Calculated properties

With DFT-r2SCAN, we obtain for tetragonal (P42/nmc) Hf0.5Zr0.5O2 with Li on 6.25% of the cation sites and compensating vacancies on 4.69% of the O sites (stress-free, one quasi-random Hf15Zr15Li2O61 cell) (remark: the same calculation in r2SCAN+rVV10 missed its lab check; the tetragonal cell is distorted, and is tetragonal only on average; the cell is held, and may deform if free; nearer to cubic than to tetragonal) a mean static dielectric constant at fixed strain of 28.1, a lowest principal static dielectric constant at constant strain of 24.5, an intermediate principal static dielectric constant at constant strain of 28.9 and a highest principal static relative permittivity at constant strain of 30.9.

Calculations on an H on metal at an O vacancy holding two H (charge 0) in amorphous In-Ga-Zn-O (In:Ga:Zn = 2:1:3) with DFT-r2SCAN (remark: such values missed their lab check, which had only other elements; a learned potential made the glass) yield a site-averaged ²H NMR quadrupolar coupling magnitude C_Q (14 sites) of 0.059 MHz, a smallest ²H NMR quadrupolar coupling magnitude C_Q in a set of 14 sites of 0.033 MHz, a ²H quadrupole coupling e²qQ/h (C_Q), largest magnitude among 14 sites of 0.089 MHz, a standard deviation (1σ) of the magnitude of the ²H quadrupolar coupling constant C_Q over 14 sites of 0.016 MHz, a ²H quadrupole coupling constant magnitude C_Q averaged over the 4 sites where the ²H bonds to 2 In of 0.047 MHz and an average absolute quadrupolar coupling constant C_Q of H-2, 3 sites bonded to 1 In and 1 Zn of 0.053 MHz.

Calculations on a fluorine dopant on a nitrogen site next to an arsenic dopant on a nitrogen site (F_{N}–As_{N}) in alpha-gallium nitride (total magnetization (μB): 0 for q = +2, 1 for q = +1, metastable minimum for q = +2) with DD-r²SCAN (remark: one charge is never the lowest (negative U)) yield a charge-state transition level (2+/1+) referenced to the VBM of 2.63 eV and a charge-state transition level (2+/1+) under the CBM of 1.06 eV.

With rev-vdW-DF2, we obtain for the band of the bend of GeH bonded to three Ge (6 modes per cell) at the reacting site after the step O-H* + HfCl4 → O-HfCl3* + HCl on (OH + H)/Ge(100)-(2×1) with one pair on every dimer and all pairs oriented alike along the row (lateral cell size 1.3 nm²) (remark: not checked against measurements; the product may have lower forms) an infrared intensity per cell for polarization perpendicular to the surface of 2.4 km/mol.

Calculations on the etch step (*Si)(*SiH)2SiH + Br(g) → (*Si)(*SiH)2Si• + HBr(g) (Br• taking H) on (110)-oriented silicon in which every top surface atom carries one H atom (periodic slab with a lateral area of 1.25 nm²) with HSE06-D3(BJ)//r²SCAN+rVV10 (remark: its k-points omit Γ, so the gap may be too wide) yield a calculated band gap of the thin slab before the reaction step, including surface states of 2.51 eV, a pre-reaction highest occupied energy level of the slab with respect to vacuum of -5.54 eV, a LUMO level of the slab before the etch step (E_vac = 0) of -3.03 eV, a calculated thin-slab E_gap incl. surface states after reaction and desorption of any volatile product of 1.57 eV, a highest occupied eigenvalue of the reacted slab, referenced to the vacuum level, with no gas-phase products present of -5.28 eV and a lowest unoccupied energy level of the slab relative to vacuum after the reaction step and removal of any gaseous product of -3.71 eV.

Calculations on As substituting for Si at the coincidence interface of B20 CoSi(001) with Ti(0001) (1 solute per 1.15 nm², 6:15 surface unit cell match, twist angle 0°, Ti strain 3.4% and -0.5%) with DFT-r2SCAN (remark: not checked against measurements; an idealized interface, with no sites tried inside the Ti; the partner has distorted; r2SCAN probably overstates its magnetism; a lower structure may exist; a lower, rearranged form isn't counted; may not be fully relaxed; the host has moments that may be an artifact; the interface was relaxed in a higher electronic state; the conductor would break within itself first) yield a free surface segregation energy, bulk CoSi substitutional site → CoSi fracture surface (negative when surface-bound) of -1.74 eV.

Calculations on Hf0.25Zr0.75O2 in the antipolar Pbca structure with a cation-site Ge doping level of 3.12% (zero external stress, random alloy modelled by one Zr24Hf7GeO64 SQS) with r²SCAN+rVV10 yield an ECN(O) of 3.4 and an average bond length of O of 2.134 Å.

Calculations on the reaction Sn-O + H2 → Sn-H + H-O of one molecule with one Sn-O bond in amorphous ZnSnO3 network (single typical site, bond length 2 Å, target Sn coordination: 5 O, leaving O coordination: 2 Sn and 1 Zn, angles to the bond at O: 126°, 132°) with transition-state theory on r²SCAN+rVV10 (remark: not checked against measurements; a learned potential made the glass; may be several orders of magnitude too high; the search is unsure in glasses with a metal; reducing the cations instead may be far more favourable; the attacked bond doesn't fully break; no tunnelling or back reaction) yield a log10 of the rate constant in s⁻¹ from the pre-reaction complex at 25 °C of -5.3 and a decadic logarithm of the rate in s⁻¹, normalised per bond, with the dissolved molecules in equilibrium with 1 bar of gas at 25 °C of -19.1.

Calculations on an aluminum-site vacancy next to a carbon dopant on a nitrogen site (V_{Al}–C_{N}) in w-aluminum nitride (overall spin moment 0 μB when the defect charge is +2, 1 μB when it is +1) with DD-r²SCAN (remark: it has rearranged away from the named sites; the same atoms are lower as another defect; one charge is never the lowest (negative U); an unsure charge correction; such values missed their lab check) yield an E_em for electron capture at q = +2 (vertical, if radiative) of 2.24 eV, a vertical photoionization energy for electron emission from charge state +1 of 4.73 eV, a vertical emission energy for radiative hole capture at charge state +1 of 1.92 eV and a vertical hole photoionization energy of the defect in charge state +2 of 4.40 eV.

With HSE06 ΔSCF on r²SCAN+rVV10 geometries, we obtain for a C atom (in C4H9O; bonded to 2 H and 2 C; one of 2 alike) of reacted butanal (turned into C4H9O (with H from the slab, on Si)) on Si0.5Ge0.5(100)-(2×1), with one H on each dimer atom (coverage 0.82 per nm²) (remark: not checked against measurements; one random arrangement of the alloy; other products may be lower) a core-level C 1s binding-energy shift (relative to C bonded to 2 H and 2 C in gaseous butanal, a mean over 2 such atoms) of -1.84 eV.

With binary-encounter-Bethe (BEB) theory on G0W0 levels//ωB97X-D3(BJ), we obtain for gaseous PF5 (name: phosphorus pentafluoride) (remark: not checked against measurements) an electron energy at the peak of the ionisation cross section of 122 eV.

Calculations on a Ga dangling bond (backed by three N) with added NH2 near the interface of HfO2 on GaN(0001) (distance from interface 1 0.7 Å, within GaN, (0001) Ga-face in contact with HfO2) with TASK (remark: one site in one model; shallow levels aren't counted; a lower structure may be missing; the passivant also bonds to other atoms; its depth differs with its charge) yield an equilibrium trap charge state with the Fermi level at E_v of GaN of 2 e and a thermodynamically stable charge state at E_F = E_CBM in GaN of 0.00 e.

With harmonic transition-state theory on RPBE//rev-vdW-DF2, we obtain for the dissociation of SiF3CH3* into SiF2CH3* and F* on the Si-terminated HfSi(210) surface (lattice parameters b < c < a) (remark: DFT didn't follow the whole path) a decadic logarithm of the forward rate coefficient in s⁻¹ at 200 °C of 5.8, a decadic logarithm of the forward rate coefficient in s⁻¹ at 300 °C of 6.9, a decadic logarithm of the forward rate coefficient in s⁻¹ at 400 °C of 7.8, a log10 of the reverse rate constant in s⁻¹ at 300 °C, per site at unit coverages of 4.0 and a log10 of the reaction probability per incident gas molecule at 300 °C of -9.5.

With r²SCAN+rVV10//rev-vdW-DF2, we obtain for solid Ir(cod)(C5H5) (molecular crystal, space group P21/c, Z = 4 in the primitive cell, hypothetical structure based on the Co analogue) (remark: the same calculation in rev-vdW-DF2 missed its lab check on differences between like compounds) a subl. enthalpy (298 K) of 105.5 kJ mol⁻¹.

With HSE06+D3(BJ)//r²SCAN+rVV10, we obtain for Na/InAs(110) (single adatom, bare surface) (remark: the same calculation in r2SCAN+rVV10 missed its lab check on metal adatoms) an adsorption energy relative to the free atom (negative = bound) of -1.682 eV.

Calculations on the Si PKA in disilicon dinitride oxide (sinoite, lattice a > b > c, PKA coordinated by 3 N + 1 O, 200 atoms, T = 0 K, launched ≈3° off [001], 12° off the direction to a bonded neighbour, its line missing the Si atom 4.8 Å ahead by 0.2 Å, E_PKA = 22.6 eV, one trajectory) with r²SCAN molecular dynamics yield a displacement of the primary knock-on atom from its lattice site at 3.61 fs of 0.43 Å, a displacement of the primary knock-on atom from its lattice site at 5.45 fs of 0.60 Å, a displacement of the primary knock-on atom from its lattice site at 7.49 fs of 0.73 Å, a displacement of the primary knock-on atom from its lattice site at 11.2 fs of 0.85 Å, a displacement of the primary knock-on atom from its lattice site at 16.95 fs of 0.94 Å and a displacement of the primary knock-on atom from its lattice site at 25.17 fs of 0.97 Å.

With DFT-PBEsol, we obtain for B (interstitial) at the CoSi2/3C-SiC coincidence interface ((111)∥(111), both Si-terminated) (A = 1.10 nm² per solute, coincidence lattice of 9:13 surface meshes, azimuthal rotation 13.9°, SiC strained by 1.5% and 1.5%) (remark: the same calculation in r2SCAN missed its lab check; an idealized interface, with no sites tried inside the SiC; it's nearly two separate defects in one place; on the faces it's nearly two separate defects) a solute-induced change in the work of separation per solute atom in the Rice-Wang model, solute on the CoSi2 side after fracture (negative = embrittling) of 0.23 eV.

With G₀W₀@r²SCAN + r²SCAN relaxation energies, we obtain for a titanium dopant on a carbon site (Ti_{C}) in silicon carbodiimide nitride (Aea2) (remark: less sure for a partly filled d or f shell; the host's gap may be too narrow; not converged with the cell's size; not checked against measurements) a charge-state transition level (1+/0) referenced to the VBM of 2.20 eV.

With r²SCAN-D4/SMD//B3LYP-D4, we obtain for the oxidation of the Si-Si bond in the SiH3-SiH3 cluster (a model for silicon) by H2O2 in aqueous medium (microsolvated by 6 additional H2O, c(etchant) = 1 mol/L, oxidation in multiple steps) (remark: this method missed its lab check) a ΔG of the reactant complex vs. separated reactants (25 °C) of 27.0 kJ mol⁻¹, a Gibbs free energy of the first transition state (Si-O bond formation and 2 H transfers) relative to the separated reactants at 25 °C of 86.7 kJ mol⁻¹, a free energy of the adduct intermediate relative to the isolated reactants at 25 °C of 76.2 kJ mol⁻¹, a ΔG(TS2) vs. separated reactants (Si–O forming, Si–Si and O–O breaking, 2 H transfers, 25 °C) of 73.7 kJ mol⁻¹ and a ΔG(separated reactants → product complex) at 25 °C of -459.8 kJ mol⁻¹.

Calculations on the aqueous cleavage of the Si-O bond of Si(OH)3-OB(OH)3⁻ (a cluster model of borosilicate glass) by H3PO4 with H3O⁺ (3 further explicit waters, etchant at 1 mol/L, its parts already together, associative path) with r²SCAN-D4/SMD//B3LYP-D4 (remark: this method missed its lab check) yield a ΔG‡(25 °C, largest rise from reactants or any earlier minimum) of 58.6 kJ mol⁻¹ and a log10 of the pseudo-first-order Eyring rate constant per bond in s⁻¹ at 25 °C and 1 mol/L preassociated etchant of 2.5.

Calculations on the reaction AlMe3 → AlMe2* + Me* (dissociative adsorption) on bare Co(0001) (0.84 nm² cell) with r²SCAN+rVV10 (remark: not checked against measurements; other bonds change too) yield an E(product) − E(separated reactants) of -2.39 eV.

Calculations on an O atom (bonded to 4 In; 3.41 Å from the defect) at interstitial H (charge +1; as a hydroxyl; nearest metals Zn at 2.4 Å, In at 2.8 Å, In at 2.8 Å, In at 2.9 Å and In at 3.2 Å) in amorphous indium zinc oxide with an atomic In:Zn ratio of 2:1 with LAK on r²SCAN geometries (remark: such values missed their lab check; a learned potential made the glass) yield an oxygen-17 quadrupolar coupling C_Q of 1.55 MHz.

Calculations on the band of the symmetric Si-Cl stretch of Cl bonded to Si (one mode per cell) at the reacting site before the step O-H* + O-SiCl3* → (O)2SiCl2* + HCl (earlier: SiCl4 binds at O-H and loses Cl as HCl) on a-SiO2 (4.1 OH/nm²) (lateral cell size 1.5 nm²) with rev-vdW-DF2 (remark: such values missed their lab check in r2SCAN+rVV10; one small patch, and a learned potential made the glass; less sure, as it couples to atoms that were held) yield a harmonic frequency of 439 1/cm.

Calculations on the reaction CH4(g) + H* → CH3* + H2(g) (exchange with a surface group; the two bonds swap partners) at a surface Si atom on 4H-SiC(11-20) surface covered with H atoms (periodic cell with a 1.07 nm² cross section) with transition-state theory on HSE06-D3(BJ)//r²SCAN+rVV10 with a ωB97M-V cluster correction (remark: not checked against measurements) yield a base-10 logarithm of the forward reaction rate (s⁻¹ per vacant site) for the gaseous reactant at 1 Torr and 1100 °C of -8.9, a base-10 logarithm of the forward reaction rate (s⁻¹ per vacant site) for the gaseous reactant at 1 Torr and 1350 °C of -6.8 and a base-10 logarithm of the forward reaction rate (s⁻¹ per vacant site) for the gaseous reactant at 1 Torr and 1600 °C of -5.2.